Calculated properties

We ran PET-OMat-S (machine-learned potential) on RuTiSi4 [R-3m] and found that its elastic stiffness c44 is 110.8 GPa.
We ran PET-OMat-S (machine-learned potential) on ScNbMnCo [P4mm] and found that its elastic stiffness c44 is 41.54 GPa, its Poisson's ratio (Hill) is 0.317, its polycrystalline longitudinal sound velocity is 5.645 km/s, its polycrystalline shear wave velocity is 2.921 km/s and its Debye temperature from elastic wave velocities is 395.3 K.
When TiN [Fm-3m] (at the lattice parameters of ZrN) is calculated with r2SCAN, the elastic stiffness c44 is 134.6 GPa.
When Cd2HgSeTe2 [I-4m2] is calculated with PBEsol (remark: doubtful), the elastic stiffness c44 is 19.55 GPa, the Poisson's ratio (Hill) is 0.367, the polycrystalline longitudinal sound velocity is 3.092 km/s, the polycrystalline shear wave velocity is 1.417 km/s and the Debye temperature from elastic wave velocities is 149.3 K.